Computed values

PET-OMat-S (machine-learned potential) run on MoSe4W, 2D sheet, +2.4% uniaxial strain along a shortest lattice vector finished: lowest zone-center optical phonon frequency (negative if imaginary) = 99.44 cm^-1
MACE-MPA-0+D3(BJ) (machine-learned potential) run on MoS8W3 [Pmm2] finished: cell volume per atom = 18.0 Å3/atom